gaseous AlMe(OMe)2, name: dimethoxo(methyl)aluminium by binary-encounter-Bethe (BEB) theory on Hartree-Fock orbitals with an ωB97M-V threshold (remark: not checked against measurements) → total ionisation cross section σ$_{ion}$ for 12 eV electrons 0.399 Å², total ionisation cross section σ$_{ion}$ for 15 eV electrons 1.58 Å², total ionisation cross section σ$_{ion}$ for 20 eV electrons 4.53 Å², total ionisation cross section σ$_{ion}$ for 30 eV electrons 9.18 Å², total ionisation cross section σ$_{ion}$ for 50 eV electrons 13.2 Å², total ionisation cross section σ$_{ion}$ for 70 eV electrons 14.3 Å²
gaseous OCH3, name: methoxy radical by binary-encounter-Bethe (BEB) theory on Hartree-Fock orbitals with an ωB97M-V threshold (remark: not checked against measurements) → total ionisation cross section σ$_{ion}$ for 12 eV electrons 0.0482 Å², total ionisation cross section σ$_{ion}$ for 15 eV electrons 0.240 Å², total ionisation cross section σ$_{ion}$ for 20 eV electrons 0.917 Å², total ionisation cross section σ$_{ion}$ for 30 eV electrons 2.27 Å², total ionisation cross section σ$_{ion}$ for 50 eV electrons 3.61 Å², total ionisation cross section σ$_{ion}$ for 70 eV electrons 4.04 Å²